First-principles data

Within HSE06, a 2D form of Sn2Ge2P2IBr (under an in-plane biaxial strain of -0.75%) (remark: doubtful) is found to have an electron affinity of 4.08 eV.
Mg2ZrHfO6 [P4/mmm] was studied in PBE, where its crystal density equals 5.036 g cm⁻³, its mean NN distance equals 2.209 Å, its lattice parameter a equals 5.781 Å, its length of lattice vector c equals 4.087 Å and its mean bond length between the Mg site and its 12 nearest neighbours equals 2.891 Å.
Within SevenNet-l3i5 (machine-learned potential), HZO [Pc] (+0.5% equibiaxial strain in (010)) is found to have an atomic volume of 12.0 Å3/atom.
Ba2PbHf3O9 [P4/mmm] was studied in PBE, where its formation energy equals -3.03 eV atom⁻¹.
RuNi4Si10 [Immm] was studied in PBEsol (remark: doubtful: it includes the strain energy of another functional's geometry), where its formation energy equals -0.46 eV atom⁻¹.
Within RPBE, Ti2CdN2 [P4mm] is found to have an atomic volume of 17.2 Å3/atom.
cesium germanium triiodide [P21/m] was studied in SCAN (remark: doubtful: it includes the strain energy of another functional's geometry), where its formation energy equals -1.04 eV atom⁻¹.
Within HSE06@PBE, Al2PAs [P3m1] (+1.5% (0001) biaxial strain, out-of-plane dimension fixed) is found to have a computed E_gap of 2.12 eV.